{"compound": "epsilon-GaSe", "system": "isolated sheet, 3 layers", "method": "HSE06@PBE", "calculated smallest direct gap [eV]": 1.970, "experimental value": "bulk GaSe (ε, P-6m2): smallest direct gap = 2.03 eV (single crystal, optical absorption)"}